Computed values

## RaBaO2 in P-3m1
LDA results
E_f: -2.70 eV atom⁻¹

## ThGeF₈ in #125
r2SCAN+rVV10 results
cell volume per atom: 14.2 Å³/atom